First-principles data

| formula | symmetry | system | method | remark | result |
|---|---|---|---|---|---|
| Ba3 Ga2 | - | thin film exposing the (110) face, thickness ~12 Å, Sr replacing the outermost Ba atoms | GGA-PBEsol | - | electronic DOS in a window of about ±0.2 eV centered on the Fermi energy 0.850 states/eV per atom |
| MgScRhZn | F-43m | (110) surface, 4.5 Å film | GGA-PBEsol | - | electronic DOS in a window of about ±0.2 eV centered on the Fermi energy 1.013 states/eV per atom |
| Ru4 Sc1 Sn6 (100) | No. 121 | 10.2 Å thick film | HSE06 | - | electronic DOS in a window of about ±0.2 eV centered on the Fermi energy 0.408 states/eV per atom |
| C1 Hf1 N2 Nb3 | No. 44 | - | r²SCAN | - | electronic DOS in a window of about ±0.2 eV centered on the Fermi energy 0.422 states/eV per atom |
| Al3 Cu1 Ni2 (110) | No. 123 | 8.2 Å thick film | rev-vdW-DF2 | doubtful | electronic DOS in a window of about ±0.2 eV centered on the Fermi energy 0.378 states/eV per atom |
| In2 La2 Ni1 Pt3 (11-20) | No. 156 | 9.1 Å thick film | r²SCAN+rVV10 | - | electronic DOS in a window of about ±0.2 eV centered on the Fermi energy 0.499 states/eV per atom |
| NaNiO2 | Pmmn | - | optB88-vdW | - | electronic DOS in a window of about ±0.2 eV centered on the Fermi energy 0.265 states/eV per atom |
| Al1 W1 | No. 227 | - | PBEsol+SOC | - | electronic DOS in a window of about ±0.2 eV centered on the Fermi energy 0.217 states/eV per atom; average electron speed at the Fermi level 3.750 10⁵ m/s |
| O5 Sc4 (001) | No. 87 | 6.5 Å thick film | HSE06 | - | electronic DOS in a window of about ±0.2 eV centered on the Fermi energy 0.273 states/eV per atom |
| Ca1 Ga2 Ni2 (100) | No. 139 | 6.1 Å thick film | r²SCAN | - | electronic DOS in a window of about ±0.2 eV centered on the Fermi energy 0.502 states/eV per atom |
| Cu1 In3 (110) | No. 11 | 7.1 Å thick film | r²SCAN+D4 | doubtful | electronic DOS in a window of about ±0.2 eV centered on the Fermi energy 0.370 states/eV per atom |
| Ba2 Bi4 Mg2 Sc1 (001) | No. 12 | 21.6 Å thick film | GGA-PBEsol | - | electronic DOS in a window of about ±0.2 eV centered on the Fermi energy 0.253 states/eV per atom |
| Mo4 Rh1 V5 (110) | No. 123 | 8.6 Å thick film | GGA-PBEsol | - | electronic DOS in a window of about ±0.2 eV centered on the Fermi energy 0.994 states/eV per atom |
| Ta3NbV | C2/m | (010) surface, 9.1 Å film | r²SCAN | - | electronic DOS in a window of about ±0.2 eV centered on the Fermi energy 1.384 states/eV per atom |
| Ca1 Cu4 Zn2 | - | thin film exposing the (101) face, thickness: approx. 8 Å, indexing: ordered cell | LDA | - | electronic DOS in a window of about ±0.2 eV centered on the Fermi energy 0.432 states/eV per atom |
| Nb2 Ta5 | No. 139 | - | r²SCAN | - | electronic DOS in a window of about ±0.2 eV centered on the Fermi energy 1.321 states/eV per atom |
| Au4 Ca5 Pd1 (110) | No. 123 | 10.0 Å thick film | HSE06 | - | electronic DOS in a window of about ±0.2 eV centered on the Fermi energy 0.470 states/eV per atom |
| Mg3Sc3Pd2Au | - | (10-10) film, about 12 Å thick (on the ordered crystal's own axes), with In for the outermost Mg | GGA-PBEsol | - | electronic DOS in a window of about ±0.2 eV centered on the Fermi energy 0.817 states/eV per atom |
| LaYRhCu | F-43m | (110) surface, 12.3 Å film | GGA-PBEsol | - | electronic DOS in a window of about ±0.2 eV centered on the Fermi energy 0.793 states/eV per atom |
| Cr3 Si4 (110) | No. 139 | 10.7 Å thick film | mBEEF | - | electronic DOS in a window of about ±0.2 eV centered on the Fermi energy 0.471 states/eV per atom |
| Ca3 La4 (101) | No. 139 | 7.4 Å thick film | r²SCAN | doubtful | electronic DOS in a window of about ±0.2 eV centered on the Fermi energy 1.513 states/eV per atom |
| Co2 Ge4 La3 (010) | No. 12 | 8.3 Å thick film | GGA-PBEsol | - | electronic DOS in a window of about ±0.2 eV centered on the Fermi energy 0.912 states/eV per atom |
| Mn5Ga6 | Immm | (001) surface, 17.7 Å film | r²SCAN | - | electronic DOS in a window of about ±0.2 eV centered on the Fermi energy 0.488 states/eV per atom; spin polarization ratio near the Fermi energy -22.73 %; maximum spin magnetic moment on a single atom 3.991 μ_B |
| Al1 Hf2 Si2 (100) | No. 71 | 3.8 Å thick film | HISS | doubtful: the cells may differ in a second way, such as a distortion that only some of them made, so their differences needn't come from the stated change | electronic DOS in a window of about ±0.2 eV centered on the Fermi energy 0.492 states/eV per atom |